{"formula": "RbBrF2", "sg": "R-3m, #166", "xc": "DFT (PBEsol)", "static dielectric constant κ": 5}
{"formula": "CaZn2SiAs", "sg": "I4mm, #107", "xc": "r2SCAN+rVV10", "V/N [Å³ per atom]": 19}
{"formula": "Al3N2P", "sg": "I-4m2, #119", "xc": "DFT (PBEsol)", "V/N [Å³ per atom]": 13}
{"formula": "LaSc2NC2", "sg": "P-3m1, #164", "xc": "RPA@r2SCAN", "heat of formation [eV per atom]": -0.5}
{"formula": "AgAlSe2", "sg": "P3m1, #156", "xc": "r2SCAN meta-GGA", "softest optical mode frequency at q = 0 (negative if unstable) [cm-1]": 42.05}
{"formula": "CuNiP", "sg": "P4/nmm", "xc": "r2SCAN meta-GGA", "near-Fermi-level density of states (DOS, window half-width ≈ 0.2 eV) [states/eV per atom]": 0.615, "intraband plasma frequency ωp (isotropic average) [eV]": 5.787, "intraband plasma frequency ωp (E ∥ ab) [eV]": 5.987, "intraband plasma frequency ωp (E ∥ c) [eV]": 5.364, "(ρλ)_avg over directions [10⁻¹⁶ Ω m²]": 7.720, "(ρλ)_ab [10⁻¹⁶ Ω m²]": 7.164}
{"formula": "Cs2WO2S2", "sg": "C2/c, #15", "case": "-0.75% (001) biaxial strain", "xc": "r2SCAN meta-GGA", "remark": "without LO-TO splitting", "highest optical phonon frequency at Γ [cm-1]": 904}
{"formula": "ordered Si0.5Ge0.5", "sg": "P-3m1, #164", "case": "-1.5% (0001) biaxial strain", "xc": "LDA (VWN)", "computed E_gap [eV]": 0.0, "expt.": "Si0.5Ge0.5 (alloy, amorphous): optical gap 1.43 eV (film, hydrogenated a-Si,Ge:H, about 50 at.% Ge, magnetron sputtered, Tauc plot)"}
{"formula": "ordered CdSe0.6Te0.4", "sg": "R3m, #160", "xc": "r2SCAN meta-GGA", "lattice constant a [Å]": 4.458, "c [Å]": 54.59, "theoretical density [g/cm^3]": 5.589, "mean nearest-neighbour distance [Å]": 2.690}
{"formula": "KCd2InTe4", "sg": "I-42m, #121", "xc": "MACE-MPA-0 (machine-learned potential)", "C44 [GPa]": 9.05, "highest phonon frequency at q = 0 for the cell used in the calculation [cm-1]": 165.3, "Poisson's ratio from the Hill-averaged bulk and shear moduli": 0.389, "isotropic aggregate VP [km/s]": 2.537, "polycrystalline shear wave velocity [km/s]": 1.082, "Debye temperature from elastic constants [K]": 106.3}
{"formula": "W2Cr3Fe", "sg": "Amm2, #38", "xc": "DFT (PBEsol)", "softest optical mode frequency at q = 0 (negative if unstable) [cm-1]": 127.6}
{"formula": "Al3P2Sb", "sg": "I-4m2, #119", "case": "-2% (001) biaxial strain", "xc": "PET-OMat-S (machine-learned potential)", "ΔE vs. the undeformed cell [meV/atom]": 6.122, "mean in-plane stress σ∥ (positive = tensile) [GPa]": -2.130}
{"formula": "WSi3O8", "sg": "Immm, #71", "xc": "SevenNet-l3i5 (machine-learned potential)", "remark": "without LO-TO splitting", "highest optical phonon frequency at Γ [cm-1]": 942}
{"formula": "ZrNbCN", "sg": "Pmma, #51", "xc": "OFR2", "heat of formation [eV per atom]": -1.2}
{"formula": "Na2PdS2", "sg": "Immm, #71", "xc": "DFT (PBEsol)", "heat of formation [eV per atom]": -0.9}
{"formula": "Au2SiS3", "sg": "Cmc21, #36", "xc": "rVV10", "remark": "without LO-TO splitting", "highest optical phonon frequency at Γ [cm-1]": 508}